We ran r²SCAN on CaB2C6 (space group P6/mmm) and found that its magnetic moment per atom is 0.00 μB per atom.
We ran r²SCAN on orthorhombic MgTi3N4 (space group Cmmm, orthorhombic) and found that its magnetic moment per atom is 0.00 μB per atom.
When orthorhombic TiSbTe (space group Immm, orthorhombic) is calculated with r2SCAN+rVV10, the magnetic moment per atom is 0.00 μB per atom.
When tetragonal Fe7Ni5 (space group P4/mmm, tetragonal) is calculated with r²SCAN, the magnetic moment per atom is 1.93 μB per atom.
We ran r²SCAN on delta-strontium metasilicate and found that its magnetic moment per atom is 0.00 μB per atom.
When β-DyAl3 is calculated with r²SCAN (remark: 4f moments left out), the magnetic moment per atom is 0.00 μB per atom.
When orthorhombic Y3Pd2Ga9 (space group Immm, orthorhombic) is calculated with r²SCAN, the magnetic moment per atom is 0.00 μB per atom.
We ran r2SCAN+U on orthorhombic Ti3GeO8 (space group C222, orthorhombic) and found that its magnetic moment per atom is 0.00 μB per atom.
When hexagonal HfTe (space group P-6m2, hexagonal) is calculated with r²SCAN, the magnetic moment per atom is 0.00 μB per atom.
We ran r2SCAN+rVV10 on Rb2CaF4 (space group I4/mmm) and found that its magnetic moment per atom is 0.00 μB per atom.
We ran r²SCAN on tetragonal ZrWO4 (space group I4_1/amd, tetragonal) and found that its magnetic moment per atom is 0.00 μB per atom.
We ran r2SCAN+rVV10 on orthorhombic MgBe2Se3 (space group Cmc2_1, orthorhombic) and found that its magnetic moment per atom is 0.00 μB per atom.
We ran r²SCAN on cubic Mg3Fe20B6 (space group Fm-3m, cubic) and found that its magnetic moment per atom is 1.65 μB per atom.
We ran r²SCAN on tetragonal Sc2AsO2 (space group I4/mmm, tetragonal) and found that its magnetic moment per atom is 0.00 μB per atom.
When orthorhombic Ca2AlCrO5 (space group Ima2, orthorhombic) is calculated with r²SCAN, the magnetic moment per atom is 0.00 μB per atom.
When orthorhombic Ca3GaAs3 (space group Pnma, orthorhombic) is calculated with r²SCAN, the magnetic moment per atom is 0.00 μB per atom.
We ran r2SCAN+rVV10 on rhombohedral LaGdO2 (space group R-3m, rhombohedral) and found that its magnetic moment per atom is 0.00 μB per atom.
When orthorhombic Th3B2N3 (space group Cmmm, orthorhombic) is calculated with r2SCAN+rVV10, the magnetic moment per atom is 0.00 μB per atom.
We ran HSE on orthorhombic In2O3 (indium sesquioxide) (space group Ima2, orthorhombic) and found that its magnetic moment per atom is 0.00 μB per atom.
When tetragonal Li2SrSiSe4 (space group I-42m, tetragonal) is calculated with r²SCAN, the magnetic moment per atom is 0.00 μB per atom.
When α-PbO2-type germanium oxide is calculated with r²SCAN, the magnetic moment per atom is 0.00 μB per atom.
We ran r²SCAN on hexagonal Sc5Ge3 (space group P6_3/mcm, hexagonal) and found that its magnetic moment per atom is 0.00 μB per atom.
When BaZnOSe (space group Cmcm) is calculated with r2SCAN+rVV10, the magnetic moment per atom is 0.00 μB per atom.
When orthorhombic Mg4Te3S (space group Pmm2, orthorhombic) is calculated with r²SCAN, the magnetic moment per atom is 0.00 μB per atom.